Simulation summary

formula  space group  system  functional  result
L12 Pt3Ga  Pm-3m  (111) surface  the study of adsorption in the RPA (on RPBE's orbitals and structures)  RPA site-preference energy of CO (top minus best other site) -0.03 eV
GaCo₃Zr₂ (0001)  P6₃/mmc, hexagonal  -  the study of adsorption in the RPA (on RPBE's orbitals and structures)  RPA site-preference energy of CO (top minus best other site) 0.27 eV
Al₂V₄CN (0001)  P3̄m1, trigonal  -  the study of adsorption in the RPA (on RPBE's orbitals and structures)  RPA site-preference energy of CO (top minus best other site) 0.54 eV
TiZrN₂ (101̄4)  R3̄m, rhombohedral  -  the study of adsorption in the RPA (on RPBE's orbitals and structures)  RPA site-preference energy of CO (top minus best other site) -0.09 eV
Sn₃Ru₄Sc (001)  I4/mmm, tetragonal  -  the study of adsorption in the RPA (on RPBE's orbitals and structures)  RPA site-preference energy of CO (top minus best other site) -0.24 eV
Al₂Pt₂Y (001)  I4/mmm, tetragonal  sites: 2  the study of adsorption in the RPA (on RPBE's orbitals and structures)  RPA site-preference energy of CO (top minus best other site) 0.27 eV
Ta₂SiC (0001)  P6₃/mmc, hexagonal  -  the study of adsorption in the RPA (on RPBE's orbitals and structures)  RPA site-preference energy of CO (top minus best other site) 0.45 eV
Pt₄Si (131)  Cmmm, orthorhombic  sites: 2  the study of adsorption in the RPA (on RPBE's orbitals and structures)  RPA site-preference energy of CO (top minus best other site) 0.13 eV
RhSb (011)  Pnma, orthorhombic  -  the study of adsorption in the RPA (on RPBE's orbitals and structures)  RPA site-preference energy of CO (top minus best other site) -0.35 eV
NiPt₂Ge (111)  Fmmm, orthorhombic  -  the study of adsorption in the RPA (on RPBE's orbitals and structures)  RPA site-preference energy of CO (top minus best other site) -0.14 eV
Au₂Pd₃Pr (0001)  P6/mmm, hexagonal  -  the study of adsorption in the RPA (on RPBE's orbitals and structures)  RPA site-preference energy of CO (top minus best other site) 0.22 eV
Sm2Ru5Ga9  I4/mmm  (001) surface  the study of adsorption in the RPA (on RPBE's orbitals and structures)  RPA site-preference energy of CO (top minus best other site) 0.14 eV
Pd₂YSr (001)  P4/mmm, tetragonal  -  the study of adsorption in the RPA (on RPBE's orbitals and structures)  RPA site-preference energy of CO (top minus best other site) 0.50 eV; RPA energy of H at the top site relative to its most stable non-top site 0.03 eV
NbNi2Ir  Cmcm  (001) surface  the study of adsorption in the RPA (on RPBE's orbitals and structures)  RPA site-preference energy of CO (top minus best other site) -0.25 eV
RhNiGe₂ (110)  Pmc2₁, orthorhombic  -  the study of adsorption in the RPA (on RPBE's orbitals and structures)  RPA site-preference energy of CO (top minus best other site) -0.29 eV
V2PtC  P63/mmc  (0001) surface, sites: 2  the study of adsorption in the RPA (on RPBE's orbitals and structures)  RPA site-preference energy of CO (top minus best other site) 0.32 eV